α-cristobalite SiO2(101) with 4.9 Q3 silanols (single Si-OH) per nm², reaction O-AlEt2* → O-Al(CH2CH2)* + C2H6 (hydrogen transfer between ligands; following O-H* + AlEt3 → O-AlEt2* + C2H6; the grafted Al is bonded to one O and one OH of the surface), slab model with a 1.63 nm² lateral cell / r2SCAN+rVV10 (remark: not checked against measurements) / reaction energy (to the separated products): 1.85 eV / reaction energy (to the adsorbed products, before desorption): 1.58 eV / desorption energy of the gaseous product: 0.27 eV
GaInO4Zn (P2/m, #10), pair made of Zn on the Ga site and a missing O atom (Zn_Ga–v_O), ordered cations, at the O site with nearest neighbours 2 Ga + 2 Zn (d_avg = 1.99 Å), spin moment 1 μB in the 0 charge state and 0 μB in the -1 charge state / HSE06 (remark: one charge is never the lowest (negative U); such energies were too low in their lab check) / vertical photoionization energy (electron release from charge -1): 1.36 eV / vertical emission energy if radiative (hole capture at charge -1): 1.66 eV
Pd2Si (P-62m, #189), off-stoichiometric, +0.2 at.% Si / PBEsol + transition-state theory with r2SCAN vibrations (remark: the same calculation in r2SCAN missed its lab check on diffusion in compounds; the crystal distorts easily, so it may depend on the cell; a lower path may exist) / Arrhenius activation energy at 300 °C of the net-transport (not tracer) diffusivity of Si (along c): 0.00 eV
gas-phase reaction GaH2(nPr) → GaH + C3H8 / transition-state theory on PBE0-D3(BJ) (remark: not checked against measurements) / log10 of the high-pressure rate constant in s⁻¹ (200 °C): -11.3 / log10 of the high-pressure rate constant in s⁻¹ (300 °C): -7.0 / log10 of the high-pressure rate constant in s⁻¹ (400 °C): -4.1
clean W(110), reaction [C6H13S]* + HfCl4 → Cl* + [C6H13S]HfCl3 at a full inhibitor layer of hexanethiol (bound by HexSH → C6H13S* + ½ H2; 6.1 per nm²), surface cell area 1.48 nm², p = 10 Pa / transition-state theory on optB88-vdW//r2SCAN+rVV10 (remark: not checked against measurements; a higher saddle may lie on the way; an unconfirmed saddle; with estimated vibrations) / Arrhenius activation energy of the reaction from the adsorbed state (250 °C): 2.74 eV / log10 of the rate constant of the reaction from the adsorbed state in s⁻¹ (250 °C): -14.6 / log10 of the reaction probability per collision (250 °C): -29.0
*CCHCHCHCHCC + *O → *CCHCHCCHCC + *OH on Mo(110) / RPBE//rev-vdW-DF2 / activation barrier from the separately adsorbed reactants: 1.69 eV
diamond-cubic Ge, H interstitial (H_i), total spin moment of 1 μB in the 0 charge state and 0 μB in the -1 charge state, with a metastable structure in the 0 charge state / HISS (remark: one charge is never the lowest (negative U); this method missed its lab check) / transition level above valence band (0/-1): 0.23 eV / transition level below conduction band (0/-1): 0.83 eV
non-crystalline In2O3, In atom (bonded to 6 O at 2.07 to 2.27 Å), quenched, defect-free, sample ID 3 / HSE06 on r2SCAN geometries (remark: such values missed their lab check, which had only other elements; a learned potential made the glass) / quadrupole coupling C_Q of ¹¹⁵In: -157 MHz
clean Ru(0001), reaction Hf(NMe2)4 → C8H23HfN4* + H* (by C-H scission; Hf(NMe2)4 = tetrakis(dimethylamido)hafnium) at a full inhibitor layer of HCOOH (bound by HCOOH → CHO2* + ½ H2; 7.6 per nm²), less one molecule per cell,, surface cell area 1.57 nm², p = 10 Pa / transition-state theory on optB88-vdW//r2SCAN+rVV10 (remark: not checked against measurements; the inhibitors move aside, over an unknown barrier; with estimated vibrations) / Arrhenius activation energy of the reaction from the adsorbed state (250 °C): 0.36 eV / log10 of the rate constant of the reaction from the adsorbed state in s⁻¹ (250 °C): 5.1 / log10 of the reverse rate constant in s⁻¹ (250 °C): 7.1 / log10 of the reaction probability per collision (250 °C): -4.6
the reaction 2 RuCp2(g) + 3 SiH4(g) → Ru2Si3(s) + 10 C2H2(g) + 6 H2(g) / CCSD(T) with measured sublimation enthalpies and rev-vdW-DF2's formation energy of the solid / reaction enthalpy at 298 K: 15.32 eV
NH* → H* + N* on Ni/Si-terminated NiSi(111) / harmonic transition-state theory on optB88-vdW//rev-vdW-DF2 (remark: the same calculation in rev-vdW-DF2 missed its lab check on barriers) / log10 of the forward rate constant in s⁻¹ (200 °C): -1.0 / log10 of the forward rate constant in s⁻¹ (300 °C): 1.5 / log10 of the forward rate constant in s⁻¹ (400 °C): 3.2 / log10 of the backward rate constant in s⁻¹ (300 °C, per site at unit coverages): 1.7
L12 Pd3Ti / RPBE + Boltzmann transport with electron-phonon scattering (remark: the same calculation in r2SCAN missed its lab check on Hall coefficients for a constant mean free path) / ordinary weak-field Hall coefficient at 295 K (negative if electron-like): 16.7 ×10⁻¹⁰ m³/C / phonon-limited Hall mobility at 295 K: 110 cm²/(V s)
gas-phase reaction VMe4 + NH3 → VMe3(NH2) + CH4 / transition-state theory on ωB97M(2)//PBE0-D3(BJ) (remark: not checked against measurements; the barrier from the reactants' complex may be much higher) / log10 of the rate per molecule in s⁻¹ under 100 Pa of the co-reactant (200 °C): -5.0 / log10 of the rate per molecule in s⁻¹ under 100 Pa of the co-reactant (300 °C): -3.7 / log10 of the rate per molecule in s⁻¹ under 100 Pa of the co-reactant (400 °C): -2.8
gas-phase protolysis Rh(Me-amd)(CO)2 + HCOOH → Rh(HCOO)(CO)2 + HMe-amd, HMe-amd: N,N'-dimethylacetamidine, Me-amd: N,N'-dimethylacetamidinate / PW6B95-D3(BJ)//ωB97X-D3(BJ) (remark: the same calculation in ωB97M-V missed its lab check on activation energies; the saddle lies below the separated products) / activation enthalpy at 298 K (from separated reactants, singlet path): 8.2 kJ/mol
amorphous Al2O3 with 7.2×10¹⁴ OH/cm², MoO2Cl2 adsorbed on a full inhibitor layer of dichlorodimethylsilane (bound by SiMe2Cl2 + H* → SiC2H6Cl* + HCl; 3.6 per nm²), less one molecule per cell,, 1.11 nm² of surface per supercell / r2SCAN+rVV10 (remark: not checked against measurements; one patch of a glass that a learned potential made; the slab has a lower form) / molecular adsorption energy (negative if bound): -0.66 eV
4H-CSi (P63mc, #186), Li incorporated on the C sublattice (Li_C), 4H, [Li_C(k)] = 1×10²⁰ cm⁻³, q = +3, Li atom relaxed off-site, akin to an interstitial–vacancy complex, electron–phonon scattering not included / PBEsol (partly with r2SCAN force constants) + T-matrix and Boltzmann transport (remark: the same calculation in r2SCAN missed its lab check on dopants that give free carriers; the defect's scattering is probably a little low; from a small supercell, whose images affect the defect strongly) / mean phonon-defect scattering rate (2 THz): 0.81 ns⁻¹ / mean phonon-defect scattering rate (3 THz): 92 ns⁻¹ / mean phonon-defect scattering rate (4 THz): 35 ns⁻¹ / mean phonon-defect scattering rate (6 THz): 150 ns⁻¹ / mean phonon-defect scattering rate (8 THz): 120 ns⁻¹ / mean phonon-defect scattering rate (12 THz): 130 ns⁻¹
amorphous Ga-Zn oxide (Ga:Zn = 2:1), O atom (bonded to 2 Ga and 1 Zn at 1.84 to 1.97 Å), defect-free, quenched sample 2 / r²SCAN (remark: such values missed their lab check; a learned potential made the glass) / quadrupole coupling C_Q of ¹⁷O: 5.28 MHz / field-gradient asymmetry η: 0.88
addition channel of the gas-phase VOCl3 + CH3OH reaction leading to V(CH3O)(OH)Cl3 / ωB97X-D3(BJ) / Hirshfeld charge on the V in the first reactant: 0.45 e / H-O distance (reacting bond in the second reactant): 0.96 Å / H-O Mayer bond order (reacting bond in the second reactant): 0.98
gaseous [BH2(OiPr)]2 / PBE0-D3(BJ) / shortest B-H distance (centre to ligand): 1.201 Å / longest B-H distance (centre to ligand): 1.211 Å / B-O distance (centre to ligand): 1.538 Å / intrinsic atomic orbital charge on the central B: 0.06 e / Bader charge on the central B: 2.06 e / distance between the two central atoms: 2.164 Å
a-In–Ga–Zn–O with cation ratio In:Ga:Zn = 2:1:2, O atom (bonded to 2 In and 2 Zn; 3.92 Å from the defect) at interstitial H (charge +1; as a hydroxyl; nearest metals Ga at 2.4 Å, In at 2.4 Å, In at 2.7 Å, Zn at 2.8 Å and Zn at 3.0 Å) / r²SCAN (remark: such values missed their lab check; a learned potential made the glass) / quadrupole coupling C_Q of ¹⁷O: -3.67 MHz / field-gradient asymmetry η: 0.38
a-Si3N4 surface bearing 4.3 NH2 groups and 4.3 NH groups per nm², reaction N-H* + MoO2Cl2 → N-MoO2Cl* + HCl at a full inhibitor layer of 1,2,4-triazole (bound by triazole + NH2* → C2H2N3* + NH3; 3.4 per nm²), surface cell area 1.16 nm², p = 10 Pa / transition-state theory on optB88-vdW//r2SCAN+rVV10 (remark: not checked against measurements; its edge-sharing tetrahedra may be unusually reactive; one patch of a glass that a learned potential made; other bonds change too; the slab has a lower form; with estimated vibrations) / log10 of the net rate per site in s⁻¹, ignoring competing reactions (250 °C): -4.8 / log10 of the net rate per site in s⁻¹, ignoring competing reactions (400 °C): -3.8 / log10 of the net rate per site in s⁻¹, ignoring competing reactions (550 °C): -3.2
the gas-phase dissociation SiH3(iPr)⁺ → SiH3⁺ + iPr / ωB97M-V//ωB97X-D3(BJ) (remark: not checked against measurements) / dissociation energy at 0 K: 2.16 eV
ligand redistribution InCl3(g) + SiH2Cl2(g) → InHCl2(g) + SiHCl3(g) / r2SCAN-D4//ωB97X-D3(BJ) (remark: not checked against measurements) / reaction enthalpy at 298 K: -8.0 kJ/mol
an O vacancy near the interface of SiO2 on Si(001) under 1.5% biaxial tension, 2.7 Å into the amorphous SiO2 from interface 1, at a site bonded to 2 Si / TASK (remark: one site in one model; one charge is only metastable; not converged with the cell's size; the same calculation in HSE06 missed its lab check) / transition level above valence band of Si (+2/+1): -0.33 eV / transition level above valence band of Si (+2/0): -1.99 eV
Ta(HF)(NH)F3* decomposition to Ta(NH)F3* and HF* over the N-terminated (10-11) facet of epsilon-TaN / harmonic transition-state theory on rev-vdW-DF2 (remark: this method missed its lab check on barriers; a reactant or product has no intact minimum) / log10 of the forward rate constant in s⁻¹ (200 °C): 5.2 / log10 of the forward rate constant in s⁻¹ (300 °C): 6.5 / log10 of the forward rate constant in s⁻¹ (400 °C): 7.5
SiO2 on fully strained Si0.75Ge0.25(001) (a_∥ = a_Si), Si dangling bond (backed by two Si and one Ge, a centre of the Pb family) near the interface, z = 0.9 Å into Si0.75Ge0.25, with z = 0 at interface 1 / HSE06 (remark: one site in one model) / net spin moment (charge state 0): 1 μB / length of the Si atom's shortest bond, to Si (charge state 0): 2.298 Å / intrinsic atomic orbital (IAO) charge of the Si atom (charge state 0): -0.05 e / largest Hirshfeld spin of one atom, on Si (charge state 0): 0.57 μB
sodium–lutetium neutral-atom pair in isolation, lowest electronic state found, classical scattering, repulsive part of the potential, vs. center-of-mass energy / scalar-relativistic CCSD(T) (remark: not checked against measurements) / momentum-transfer cross section (at 100 eV): 3.57 Å² / momentum-transfer cross section (at 300 eV): 2.04 Å² / momentum-transfer cross section (at 1000 eV): 1.06 Å² / momentum-transfer cross section (at 3000 eV): 0.530 Å²
Ni (Fm-3m, #225), N_i diffusion, ferromagnetic, 1 bar N2, assuming a dilute solution and no compound formation / PBEsol + harmonic transition-state theory on rescaled RPBE geometries and vibrations (remark: the same calculation in RPBE missed its lab check on diffusivities) / log10 of the permeability in atoms/(m s) (100 °C): -7.0 / log10 of the permeability in atoms/(m s) (400 °C): 4.2 / log10 of the permeability in atoms/(m s) (800 °C): 9.5
β-Ga2O3, pair made of Si incorporated on the Ga sublattice and a missing Ga atom (Si_Ga–v_Ga), q = -2, 4-fold coordinated Ga site, host Ga–O bond lengths 1.84–1.87 Å / r²SCAN (remark: such values missed their lab check) / initial-state O 1s binding-energy shift from the perfect crystal (mean over 2 atoms 1.7 Å from the defect's centre): -1.12 eV / initial-state O 1s binding-energy shift from the perfect crystal (mean over 2 atoms 1.8 Å from the defect's centre): -1.06 eV / initial-state O 1s binding-energy shift from the perfect crystal (mean over 2 atoms 1.9 Å from the defect's centre): -1.07 eV / initial-state O 1s binding-energy shift from the perfect crystal (mean over 2 atoms 3.8 Å from the defect's centre): -2.04 eV
RhO(CH2CHCHCH2)* → Rh(CH2CHCHCH2)* + O* on Rh(211) / r2SCAN+rVV10//rev-vdW-DF2 (remark: this method puts whole depositions too far uphill; the slab's lower magnetic state isn't used) / reaction energy (each species adsorbed separately): -0.10 eV
gaseous SiH2(iBu), name: dihydrido(isobutyl)silicon / B2GP-PLYP-D3(BJ)//ωB97X-D3(BJ) / adiabatic electron affinity: 1.12 eV
gas-phase reaction Si(OtBu)4 + H2S → Si(OtBu)3(SH) + tBuOH / ωB97M-V//PBE0-D3(BJ) (remark: not checked against measurements) / reaction enthalpy at 298 K: 68.3 kJ/mol / Gibbs energy of reaction at 298 K and 1 bar: 53 kJ/mol / Gibbs energy of reaction at 500 K and 1 bar: 40 kJ/mol / Gibbs energy of reaction at 700 K and 1 bar: 27 kJ/mol